Calculated properties

We ran r2SCAN+rVV10 on Rb₂PmDySe₄ (P2/m) and found that its minimum Dy–Se interatomic distance is 2.88 Å, its minimum Pm–Se interatomic distance is 2.94 Å and its minimum Rb–Se interatomic distance is 3.39 Å.